crystal & case & method & Te 5p share of the extra electron's orbital in the relaxed anion [%] & F 2p share of the extra electron's orbital in the relaxed anion [%] & share of the extra electron's orbital in the relaxed anion that lies outside the free atoms' occupied shells [%] & root-mean-square radius of the extra electron's orbital in the relaxed anion [Å] \\
\hline
gaseous TeEtF & name: ethylfluorotellurium & ωB97M-V//ωB97X-D3(BJ) & 76 & 16 & 6 & 1.9 \\